Simulation summary

compound, space group, functional, result
LuAlB4, Pbam, r2SCAN, ε_2 at 3 eV excluding the intraband (Drude) term 11; ε_2 at 5 eV excluding the intraband (Drude) term 9.4
As12Ru4Y, "Im-3, No. 204", r2SCAN, ε_2 at 0.5 eV excluding the intraband (Drude) term 21; ε_2 at 0.75 eV excluding the intraband (Drude) term 6.6; ε_2 at 1 eV excluding the intraband (Drude) term 5.8; ε_2 at 1.25 eV excluding the intraband (Drude) term 7.8; ε_2 at 1.5 eV excluding the intraband (Drude) term 16; ε_2 at 2 eV excluding the intraband (Drude) term 16
In3NiSr, "I4mm, No. 107", r2SCAN, ε_2 at 0.5 eV excluding the intraband (Drude) term 45; ε_2 at 0.75 eV excluding the intraband (Drude) term 35; ε_2 at 1 eV excluding the intraband (Drude) term 28; ε_2 at 1.25 eV excluding the intraband (Drude) term 22; ε_2 at 1.5 eV excluding the intraband (Drude) term 21; ε_2 at 2 eV excluding the intraband (Drude) term 13
La2Mg4PtRu, "Amm2, No. 38", r2SCAN, ε_2 at 0.5 eV excluding the intraband (Drude) term 74; ε_2 at 0.75 eV excluding the intraband (Drude) term 41; ε_2 at 1 eV excluding the intraband (Drude) term 32; ε_2 at 1.25 eV excluding the intraband (Drude) term 22; ε_2 at 1.5 eV excluding the intraband (Drude) term 19; ε_2 at 2 eV excluding the intraband (Drude) term 16
AsBiLa4Sb2, "P2/m, No. 10", r2SCAN+rVV10, ε_2 at 0.5 eV excluding the intraband (Drude) term 6.8; ε_2 at 0.75 eV excluding the intraband (Drude) term 12; ε_2 at 1 eV excluding the intraband (Drude) term 11; ε_2 at 1.25 eV excluding the intraband (Drude) term 11; ε_2 at 1.5 eV excluding the intraband (Drude) term 11; ε_2 at 2 eV excluding the intraband (Drude) term 8.5
GaPdZr, "P63/mmc, No. 194", r2SCAN, ε_2 at 0.5 eV excluding the intraband (Drude) term 62; ε_2 at 0.75 eV excluding the intraband (Drude) term 36; ε_2 at 1 eV excluding the intraband (Drude) term 23; ε_2 at 1.25 eV excluding the intraband (Drude) term 19; ε_2 at 1.5 eV excluding the intraband (Drude) term 21; ε_2 at 2 eV excluding the intraband (Drude) term 19
Sc3Ga, Immm, r2SCAN, ε_2 at 3 eV excluding the intraband (Drude) term 12; ε_2 at 5 eV excluding the intraband (Drude) term 6.3
NbPt2Rh6, "C2/m, No. 12", r2SCAN, ε_2 at 0.5 eV excluding the intraband (Drude) term 240; ε_2 at 0.75 eV excluding the intraband (Drude) term 131; ε_2 at 1 eV excluding the intraband (Drude) term 82; ε_2 at 1.25 eV excluding the intraband (Drude) term 63; ε_2 at 1.5 eV excluding the intraband (Drude) term 48; ε_2 at 2 eV excluding the intraband (Drude) term 35
In5La4Sr, "P4/mmm, No. 123", r2SCAN, ε_2 at 0.5 eV excluding the intraband (Drude) term 38; ε_2 at 0.75 eV excluding the intraband (Drude) term 33; ε_2 at 1 eV excluding the intraband (Drude) term 41; ε_2 at 1.25 eV excluding the intraband (Drude) term 39; ε_2 at 1.5 eV excluding the intraband (Drude) term 30; ε_2 at 2 eV excluding the intraband (Drude) term 22
BSiY, "P-6m2, No. 187", r2SCAN, ε_2 at 0.5 eV excluding the intraband (Drude) term 7.5; ε_2 at 0.75 eV excluding the intraband (Drude) term 40; ε_2 at 1 eV excluding the intraband (Drude) term 33; ε_2 at 1.25 eV excluding the intraband (Drude) term 28; ε_2 at 1.5 eV excluding the intraband (Drude) term 25; ε_2 at 2 eV excluding the intraband (Drude) term 21
Ga7Sn, I4/mmm, r2SCAN, ε_2 at 3 eV excluding the intraband (Drude) term 5.6; ε_2 at 5 eV excluding the intraband (Drude) term 1.1
H2SY2, "P-3m1, No. 164", r2SCAN, ε_2 at 0.5 eV excluding the intraband (Drude) term 7.2; ε_2 at 0.75 eV excluding the intraband (Drude) term 11; ε_2 at 1 eV excluding the intraband (Drude) term 14; ε_2 at 1.25 eV excluding the intraband (Drude) term 15; ε_2 at 1.5 eV excluding the intraband (Drude) term 13; ε_2 at 2 eV excluding the intraband (Drude) term 8.4
Ag2AlLa, "P63/mmc, No. 194", r2SCAN, ε_2 at 3 eV excluding the intraband (Drude) term 7.0; ε_2 at 5 eV excluding the intraband (Drude) term 7.4
In3Pd2Ru, "P4/mmm, No. 123", r2SCAN, ε_2 at 0.5 eV excluding the intraband (Drude) term 48; ε_2 at 0.75 eV excluding the intraband (Drude) term 23; ε_2 at 1 eV excluding the intraband (Drude) term 23; ε_2 at 1.25 eV excluding the intraband (Drude) term 21; ε_2 at 1.5 eV excluding the intraband (Drude) term 16; ε_2 at 2 eV excluding the intraband (Drude) term 11
RhSn2Sr, "Cmcm, No. 63", r2SCAN, ε_2 at 3 eV excluding the intraband (Drude) term 11; ε_2 at 5 eV excluding the intraband (Drude) term 6.4
GeIr2Zr2, "C2/c, No. 15", r2SCAN, ε_2 at 0.5 eV excluding the intraband (Drude) term 78; ε_2 at 0.75 eV excluding the intraband (Drude) term 56; ε_2 at 1 eV excluding the intraband (Drude) term 42; ε_2 at 1.25 eV excluding the intraband (Drude) term 30; ε_2 at 1.5 eV excluding the intraband (Drude) term 24; ε_2 at 2 eV excluding the intraband (Drude) term 22